Computed values

the gas-phase ligand exchange WCl6 + Al(N(CH3)2)3 → W(N(CH3)2)Cl5 + Al(N(CH3)2)2Cl by ωB97X-D3(BJ) → molar entropy of the transition structure for elementary step 2 of 2 on the singlet PES relative to the separated reactants (298 K, 1 bar) -210.2 J/(mol K), zero-point energy contribution to the transition-state enthalpy relative to the separated reactants (singlet pathway, step 2 of 2) 11.8 kJ mol⁻¹
ligand redistribution Co(CH2CHCH2)(CO)3(g) + SiCl4(g) → CoCl(CO)3(g) + SiCl3CH2CHCH2(g) by ωB97X-D3(BJ) → molar entropy of the transition structure for elementary step 1 of 2 on the singlet PES relative to the separated reactants (298 K, 1 bar) -168.9 J/(mol K), zero-point energy contribution to the transition-state enthalpy relative to the separated reactants (singlet pathway, step 1 of 2) 0.2 kJ mol⁻¹